Within r2SCAN, Nb6RhAu in Pm-3 (remark: −3.32 eV and −2.79 eV on other faces) is found to have a ΔE_CO* (r2SCAN) of -3.298 eV.